oxygen vacancy occupied by one hydrogen atom in low-density amorphous InGaZnO4 (ρ = 4.75 g/cm³), per-site values, averaged
functional: HSE06
remark: a learned potential made the glass; not checked against measurements; leaves out levels buried in the valence band, so may be too shallow; some of its traps are shallow in r2SCAN, and may ionise in a larger cell
filled Kohn-Sham defect level relative to the conduction band minimum (charge -1): -0.75 eV

amorphous SiO2 with 4.1 OH per nm², reaction O-H* + Si3H8 → O-SiH2(SiH3)* + SiH4, 1.45 nm² cell, gas at 10 Pa
functional: transition-state theory on rev-vdW-DF2//r2SCAN+rVV10
remark: this method missed its lab check on sticking probabilities; one patch of a glass that a learned potential made; the slab has a lower form; with estimated vibrations
log10 of the rate constant of the reaction from the adsorbed state in s⁻¹ (250 °C): -4.8